Calculated properties

Task: estimate the GGA-PBEsol result for a neutral Ga vacancy (V_{Ga}) (site 1 of 2) in MnRh4NiGa2 (P4/mmm) (32-atom simulation cell).
Answer: average DOS within approximately ±0.4 eV of the Fermi level 0.927 states/eV per atom, spin polarisation near the Fermi level 4.09 %, net μ_spin per cell 22.93 μB and highest spin moment of any atom 3.423 μB

Q: What does DFT-LDA give for neutral interstitial H (H_{i}) in RuCoCu2Al6 (P3m1) (30-atom simulation cell)?
A: The average DOS within approximately ±0.4 eV of the Fermi level is 0.333 states/eV per atom.

Q: What does GGA-PBEsol give for a neutral Nb vacancy (V_{Nb}) in TaNbPd (P4/nmm) (24-atom simulation cell)?
A: The average DOS within approximately ±0.4 eV of the Fermi level is 0.770 states/eV per atom.

Q: What does r2SCAN meta-GGA give for MgZrPd (P31m) (remark: doubtful: the average over energy may be far from the value at the Fermi level itself, and can even change the other way)?
A: The average DOS within approximately ±0.4 eV of the Fermi level is 0.794 states/eV per atom.

Q: What does r2SCAN meta-GGA give for Ni3Ga2Al (P-3m1)?
A: The average DOS within approximately ±0.4 eV of the Fermi level is 0.431 states/eV per atom.

Q: What does rVV10 give for TaRuPt2 (P4/mmm)?
A: The average DOS within approximately ±0.4 eV of the Fermi level is 0.532 states/eV per atom.

Task: estimate the r2SCAN meta-GGA result for a neutral Ir vacancy (V_{Ir}) in MgSc4Ir2Cu (R-3m) (32-atom simulation cell).
Answer: average DOS within approximately ±0.4 eV of the Fermi level 0.644 states/eV per atom

Task: estimate the HSE06 hybrid DFT result for a neutral La vacancy (next to 1 Ge, 2 P and 3 Te) in La4GePTe2 (P2/m) (32-atom cell).
Answer: average DOS within approximately ±0.4 eV of the Fermi level 0.158 states/eV per atom

Task: estimate the HSEsol result for HfNb2IrO8 (Cmmm).
Answer: average DOS within approximately ±0.4 eV of the Fermi level 0.119 states/eV per atom

Q: What does GGA-PBEsol give for Na3Li3Zn2NiO6 (P31m)?
A: The average DOS within approximately ±0.4 eV of the Fermi level is 0.256 states/eV per atom, the spin polarisation near the Fermi level is -99.64 %, the highest spin moment of any atom is 1.442 μB and the alloy formation enthalpy from the P3m1 parent compounds NaLiZnO2 and NaLiNiO2 is 31.20 meV atom⁻¹.

Task: estimate the GGA-PBEsol result for Hf incorporated on the Cd sublattice (Hf_{Cd}) in B1 CdSe (Hf doping level: 12.5%).
Answer: average DOS within approximately ±0.4 eV of the Fermi level 0.361 states/eV per atom

Q: What does GGA-PBEsol give for Au incorporated on the Ni sublattice (Au_{Ni}) (next to 12 Ni) in Ru2Ni3Cu2 (R-3m) (Au doping level: 8.33%)?
A: The average DOS within approximately ±0.4 eV of the Fermi level is 1.200 states/eV per atom, the spin polarisation near the Fermi level is -31.66 %, the net μ_spin per cell is 5.112 μB and the highest spin moment of any atom is 0.570 μB.

Task: estimate the r2SCAN-L result for Zr16Zn15Cu (Fm-3m).
Answer: average DOS within approximately ±0.4 eV of the Fermi level 0.598 states/eV per atom

Task: estimate the HSE06 hybrid DFT result for LaZrGe (I4/mmm).
Answer: average DOS within approximately ±0.4 eV of the Fermi level 1.044 states/eV per atom

Q: What does GAM give for neutral Hf on the vanadium site (Hf_{V}) in HfTiV8Si6 (C2) (32-atom simulation cell)?
A: The average DOS within approximately ±0.4 eV of the Fermi level is 0.810 states/eV per atom.

Q: What does DFT-LDA give for Tl incorporated on the Al sublattice (Tl_{Al}) in UNi4Al (F-43m) (1-in-4 replacement)?
A: The average DOS within approximately ±0.4 eV of the Fermi level is 1.641 states/eV per atom.

Q: What does r2SCAN+SOC give for Ca2Pd4ZnGe3 (P-4m2)?
A: The average DOS within approximately ±0.4 eV of the Fermi level is 0.477 states/eV per atom.

Task: estimate the rSCAN result for Sb incorporated on the Sn sublattice (Sb_{Sn}) in ordered Sn0.2Ge0.8 (C2/m) (1-in-6 replacement).
Answer: average DOS within approximately ±0.4 eV of the Fermi level 0.201 states/eV per atom

Q: What does r2SCAN meta-GGA give for WRuNi2 (P4/mmm)?
A: The average DOS within approximately ±0.4 eV of the Fermi level is 0.715 states/eV per atom.

Task: estimate the GFN1-xTB (tight binding) result for TiS (P63/mmc).
Answer: average DOS within approximately ±0.4 eV of the Fermi level 3.249 states/eV per atom

Task: estimate the r2SCAN+SOC result for Cl substituting for Te in Sc3As2Te (P63/mmc) (1 in 8).
Answer: average DOS within approximately ±0.4 eV of the Fermi level 0.320 states/eV per atom

Task: estimate the r2SCAN meta-GGA result for Ru incorporated on the Co sublattice (Ru_{Co}) in TaCoAl5 (P4/mmm) (1-in-4 replacement).
Answer: average DOS within approximately ±0.4 eV of the Fermi level 0.425 states/eV per atom

Q: What does r2SCAN meta-GGA give for K incorporated on the Ba sublattice (K_{Ba}) (9-fold site) in Ba3SrPt2O9 (P-3m1) (1-in-6 replacement)?
A: The average DOS within approximately ±0.4 eV of the Fermi level is 0.674 states/eV per atom.

Q: What does optB88-vdW give for neutral interstitial N (N_{i}) in MgRhIn2 (Cmcm) (24-atom simulation cell)?
A: The average DOS within approximately ±0.4 eV of the Fermi level is 0.380 states/eV per atom.